Simulation summary

V2CP MAX phase in P63/mmc, (11-20) surface, 4.6 Å film
functional: PBEsol
specific surface energy: 2.8 J/m^2

D019 SnTi3(0001) surface in P63/mmc, 9.4 Å thin film
functional: PBEsol
specific surface energy: 1.7 J/m^2

rock-salt LuN(001) surface, 14.1 Å thin film
functional: PBEsol
specific surface energy: 1.3 J/m^2

NbP(110) surface in I41md, 10.5 Å thin film
functional: optB88-vdW
remark: doubtful: it includes the strain energy of another functional's geometry
specific surface energy: 2.3 J/m^2